{"formula": "D022 Al3Nb", "sg": "I4/mmm", "case": "As_Nb, 20% As doping", "xc": "DFT-LDA", "average DOS within approximately ±0.4 eV of the Fermi level [states/eV per atom]": 0.257}
{"formula": "AgBrCl", "case": "neutral V_Br in a sheet, 36-atom supercell", "xc": "DFT-LDA", "average DOS within approximately ±0.4 eV of the Fermi level [states/eV per atom]": 0.791}
{"formula": "NiCoLaAs2", "sg": "Cmme", "case": "Si_As (4-fold site), sublattice concentration 1/12", "xc": "HSE06 hybrid DFT", "average DOS within approximately ±0.4 eV of the Fermi level [states/eV per atom]": 0.372}
{"formula": "ScTi3In3", "sg": "P63/m", "xc": "r²SCAN+D3(BJ)-ATM", "average DOS within approximately ±0.4 eV of the Fermi level [states/eV per atom]": 0.931}